Computed values

| Crystal | Space group | Method | Result |
|---|---|---|---|
| ScAm2TaO7 | #74 | hybrid DFT (HSE06) | calculated bandgap energy 2.5 eV |
| Mn2N | C2/m | DFT (r2SCAN) | N_3d(EF) of Mn in states/(eV·Mn atom) 0.32; N_2p(EF) of N in states/(eV·N atom) 0.10 |
| YCo2B2 | #15 | DFT (r2SCAN) | N(EF) 0.24 per eV per atom |
| C20H12AgN3O3 | #2 | r2SCAN with spin–orbit coupling | valence-band spin-splitting energy 0.00 meV; VB spin-splitting coefficient α 0.00 eV Å; spin splitting of the conduction band 0.00 meV; linear spin-splitting coefficient of the conduction band 0.00 eV Å |
| Fr2PuO2Cl4 | #12 | r2SCAN+U | absolute local spin moment on Pu including SOC 1.52 μB; total spin magnetization with SOC 1.88 μB per formula unit |
| Nb4CoP | #124 | DFT (r2SCAN) | λ_dip (reflectance) 400 nm; R_min at the reflectivity dip 53 % |
| TaMn2Pt8 | #12 | DFT (r2SCAN) | average Bader charge of Ta 1.87 e; average Bader charge of Mn 1.03 e; average Bader charge of Pt -0.49 e |
| La2Au15Sn2 | #166 | DFT (r2SCAN) | colour parameter L* 77; CIE 1976 a* coordinate 4; CIELAB b* (+ yellow, − blue) 2; CIELAB chroma 5 |
| Ta3GaN | #63 | DFT (r2SCAN) | absolute value of the nuclear quadrupole coupling constant of nitrogen 1.01 MHz; N NQR frequency ν_NQR (highest line) 0.956 MHz |
| Ho2Te5 | #63 | r2SCAN+rVV10 | C_abs/V of a small sphere in water (400–700 nm) 20 μm²/μm³; C_abs/V of a small sphere in water (700–1350 nm) 3.2 μm²/μm³ |
| SrLa2B18 | #123 | DFT (r2SCAN) | unscreened plasma frequency 4.43 eV; Fermi velocity vF (rms) 9.16 ×10⁵ m/s; λ × ρ0 23.1 ×10⁻¹⁶ Ω m²; minimum plasma energy ħω_p 3.60 eV; Drude plasma energy (maximum over directions) 4.80 eV; figure of merit ρλ along the optimal transport axis 19.9 ×10⁻¹⁶ Ω m² |
| SrNiGe2 | #166 | DFT (r2SCAN) | C_abs/V of a small sphere in water (400–700 nm) 18 μm²/μm³; C_abs/V of a small sphere in water (700–1350 nm) 8.8 μm²/μm³ |
| Gd2HfO5 | #15 | DFT (r2SCAN) | d ln M/d ln V 0.01; K 136 GPa |
| YIr | Pnma | DFT (r2SCAN) | first-neighbor distance r(Ir–Ir) 2.58 Å; Y–Ir nearest-neighbor distance 2.92 Å |
| LiSrP | #194 | DFT (r2SCAN) | average Bader charge of Li 0.85 e; average Bader charge of Sr 1.41 e; average Bader charge of P -2.26 e |
| anti-Ruddlesden–Popper Ba4As2O | #139 | r2SCAN with spin–orbit coupling | valence-band spin-splitting energy 0.00 meV; VB spin-splitting coefficient α 0.00 eV Å; spin splitting of the conduction band 0.00 meV; linear spin-splitting coefficient of the conduction band 0.00 eV Å |